First-principles data

crystal	case	functional	remark	N 1s XPS binding energy referred to the vacuum level of the surface before adsorption and calibrated to a single measured peak [eV]
clean (100)-oriented MgO surface	N atom (bonded to 2 C and Si, and to Mg of the surface) of intact adsorbed SiMe3(NMe2), surface concentration Γ = 0.71 nm⁻²	PBEsol ΔSCF on r²SCAN+rVV10 geometries	its lab check passed, but had no case like this	403.84